Simulation summary

According to DD-r2SCANH, wurtzite aluminum antimonide (+0.75% biaxial strain parallel to (0001)) has a computed band gap of 1.61 eV. Measurements on unstrained AlSb (phase not stated) find a band gap of 1.6 eV (indirect, approximate absorption edge, optical absorption).

At the OFR2 level, orthorhombic Zr2NbCo2 in Immm, orthorhombic (+3.6% biaxial strain parallel to (001)) shows a computed band gap of 0.00 eV.

At the PBEsol+DMFT level, orthorhombic WTiMo2Te8 in Pmm2, orthorhombic shows a computed band gap of 0.00 eV.

At the hybrid DFT (HSE06) level, monoclinic W2GaC in Cm, monoclinic shows a computed band gap of 0.00 eV.

According to r2SCAN+D3(BJ)-ATM, tetragonal MgTi2Ir3 in P4/mmm, tetragonal has a computed band gap of 0.00 eV.

According to hybrid DFT (HSE06), monoclinic Cu5Sn in P2/m, monoclinic has a computed band gap of 0.00 eV. In experiments on Cu5Sn (phase not stated), the band gap is 0 eV (metallic, no gap).

At the mBEEF level, TiIn in P4/mmm shows a computed band gap of 0.00 eV.

At the hybrid DFT (HSE06) level, MgHgO2 in R-3m shows a computed band gap of 3.25 eV.

At the hybrid DFT (HSE06) level, trigonal Al6As5N in P31m, trigonal shows a computed band gap of 1.56 eV.

According to DFT (LDA), orthorhombic TaTiCN in Pmm2, orthorhombic has a computed band gap of 0.00 eV.

At the hybrid DFT (HSE06) level, triclinic PbHg2MgTeS3 in P1, triclinic shows a computed band gap of 2.29 eV.

At the HSEsol+SOC level, orthorhombic Ga5AlSb6 in Pmm2, orthorhombic shows a computed band gap of 0.65 eV.

According to evGW0@PBEsol, orthorhombic YTeBr in Pmmn, orthorhombic (+2% biaxial strain parallel to (001)) has a computed band gap of 2.65 eV.

At the mBJ level, BeAg2I4 in I-42m shows a computed band gap of 3.74 eV.

According to r2SCAN-L, orthorhombic PtSiS in Pca21, orthorhombic (under 15 GPa) has a computed band gap of 1.58 eV.

At the HSE12 level, rhombohedral ScGa2AlN4 in R-3m, rhombohedral (in the ScIn2AlN4 lattice) shows a computed band gap of 2.74 eV.

According to RS-DDH, rhombohedral Pb2Ge2STe3 in R3m, rhombohedral (+1.2% biaxial strain parallel to (0001)) has a computed band gap of 1.02 eV.

At the HISS level, monoclinic Ag2Al2SeS3 in C2, monoclinic shows a computed band gap of 3.51 eV.

According to hybrid DFT (HSE06), cubic Mg4Te3Se in Pm-3m, cubic has a computed band gap of 1.07 eV.

At the optB88-vdW level, MoVIr2 in P4/mmm (on the lattice of NbVIr2) shows a computed band gap of 0.00 eV.

At the hybrid DFT (HSE06) level, rhombohedral KScSe2 in R-3m, rhombohedral (in the KScS2 lattice) shows a computed band gap of 1.97 eV.

According to hybrid DFT (HSE06), orthorhombic Cu3Ni in Pmm2, orthorhombic (in the Cu3Al lattice) has a computed band gap of 0.00 eV. As measured, unstrained Cu0.75Ni0.25 (alloy, Fm-3m) has a band gap of 0 eV (metallic, no gap).

According to hybrid DFT (HSE06), rhombohedral ScInN2 in R-3m, rhombohedral (under 4 GPa) has a computed band gap of 3.13 eV.

According to optB88-vdW, orthorhombic Na4PdPtH4 in Cmmm, orthorhombic has a computed band gap of 0.00 eV.